Computed values

PET-MAD, harmonic, on a structure that the potential relaxed and DFT didn't predicts that RbAgSnBi2 [P-3m1] has a ML-potential frequency of the top Gamma-point phonon excluding the LO shift of 152 1/cm, a lowest cell-doubling zone-boundary phonon frequency (MLIP, imaginary modes shown as negative) of -24 1/cm, a frequency of the most unstable phonon mode with a machine-learned interatomic potential (negative, or 0 if all modes are stable) of -24 1/cm and a phonon ω_max (MLIP) of 167 1/cm.